{"formula": "non-crystalline SiO2 with 4.1 surface OH groups per square nanometer", "case": "reaction C10H23Si* + H2O → C10H24OSi + H* at a full inhibitor layer of (dimethylamino)dimethyl(octyl)silane (bound by SiMe2(nOct)(NMe2) + H* → SiC10H23* + C2H7N; 2.8 per nm²), 1.45 nm² cell", "xc": "r2SCAN+rVV10", "remark": "one patch of a glass that a learned potential made; the reference surface relaxed to a lower form; the slab has a lower form", "d_TS(Si–O) of the bond formed in the reaction [Å]": 1.84, "d_TS(H–O) of the bond formed in the reaction [Å]": 1.51, "O–H separation at the saddle point for the bond that breaks [Å]": 1.03, "Si–O separation at the saddle point for the bond that breaks [Å]": 2.11, "TS imaginary frequency (lower bound) [cm^-1]": 200, "ΔE_ZPE of the transition state with respect to the isolated reactants [eV]": 0.09}
{"formula": "non-crystalline HfO2 with 6.7 surface OH groups per square nanometer", "case": "reaction SiMe3(NHSiMe3) → SiMe3* + NHSiMe3* (with one of the surface's OH pulled off it and onto the Si, so that the unit has no bond to the surface; SiMe3(NHSiMe3) = hexamethyldisilazane), 1.19 nm² cell", "xc": "r2SCAN+rVV10", "remark": "one patch of a glass that a learned potential made", "d_TS(Si–O) of the bond formed in the reaction [Å]": 1.77, "d_TS(N–Hf) of the bond formed in the reaction [Å]": 2.22, "Si–N separation at the saddle point for the bond that breaks [Å]": 2.44, "TS imaginary frequency (lower bound) [cm^-1]": 108}